{"formula": "Rh3Al", "sg": "P4/mbm", "case": "neutral antisite Rh on the Al sublattice (RhAl), aluminum-rich, 32 atoms/cell", "xc": "DFT-PBEsol", "ΔEf [eV]": 3.17}
{"formula": "LiLa2FeO6", "sg": "R-3", "case": "Zr on the La site (ZrLa), 1-in-8 replacement", "xc": "DFT-HSE06", "remark": "not the ground state", "calculated HOMO-LUMO gap [eV]": 2.042, "total spin moment ms of the cell [Bohr magnetons]": 11, "maximum site-projected spin moment [Bohr magnetons]": 2.804}
{"formula": "Y4AlCl5", "sg": "C2/m", "case": "(0 1 0) surface, thickness t = 3.7 Å", "xc": "AM05", "ionisation energy [eV]": 2.73}
{"formula": "Ti2Nb3Ru5", "sg": "C2/m", "case": "(1 0 0) surface, thickness t = 19.4 Å", "xc": "SevenNet-l3i5 (machine-learned potential)", "specific surface energy [J/m^2]": 1.50}